Computed values

We ran DFT (PBEsol) on Ni4In3Sn2Sb (P3m1) and found that its average volume per atom is 18.3 Å3/atom.
We ran MACE-MPA-0 (machine-learned potential) on ZrTaV6 (Amm2) (remark: without LO-TO splitting) and found that its highest-frequency Γ mode without LO–TO splitting is 196 1/cm.
When Ta8NbV5 (Pm) (-2% uniaxial strain along [100]) is calculated with DFT (PBEsol), the average volume per atom is 16.0 Å3/atom.
When LaLi2KI6 (R3) is calculated with DFT (r2SCAN), the computed band-gap energy is 3.50 eV.
When AlHf4C2Se (P-6m2) ((0001) biaxial strain, ε = +0.75%) is calculated with DFT (r2SCAN), the a-axis length is 3.370 Å, the c is 13.28 Å, the density is 10.73 g/cm3, the average nearest-neighbour interatomic distance is 2.433 Å, the shortest center-to-vertex distance in the Se coordination polyhedron is 2.746 Å and the longest Se–neighbour distance in the first coordination sphere is 2.746 Å.
We ran PBEsol0 on Li2SiWO6 (R-3) (R-3 order with 100% unlike pairs) and found that its computed band-gap energy is 5.00 eV.
When C20H17ClN2O4 (P1) (under 8 GPa pressure) is calculated with evGW0@PBEsol, the computed band-gap energy is 5.01 eV.
We ran DFT (r2SCAN) on Cu15Ir (P-6m2) and found that its ΔH_f is 0.03 eV atom⁻¹.